- few-layer WSe2 (N = 6, stacking order AbA BcB AbA BcB AbA BcB), stacking sequence read from the bottom up, capital letters denote anions: r2SCAN+rVV10 (remark: not checked against measurements) average electrostatic potential at the atoms of layer 5 relative to those of layer 4 (layers numbered from the bottom) 46.7 mV, areal density of electrons transferred upward from layer 4 to layer 5 -1.51 ×10¹² cm⁻², average electrostatic potential at the atoms of layer 6 relative to those of layer 5 (layers numbered from the bottom) -54.0 mV, areal density of electrons transferred upward from layer 5 to layer 6 1.52 ×10¹² cm⁻²